{"compound": "α-cristobalite SiO2(101) with 4.9 single silanols per nm²", "system": "band of the Si-O stretch of OH bonded to Si (mixed with the motion of the slab's own bonds; bend of OH bonded to Si; the higher in wavenumber of 2 such; 8 modes per cell) at the reacting site before the step O-MoOCl3* + H → O-MoOCl2* + HCl (earlier: MoOCl4 binds at O-H and loses Cl as HCl), 1.6 nm² cell", "method": "rev-vdW-DF2", "remark": "such values missed their lab check in r2SCAN+rVV10", "intensity-weighted mean harmonic frequency [1/cm]": 925}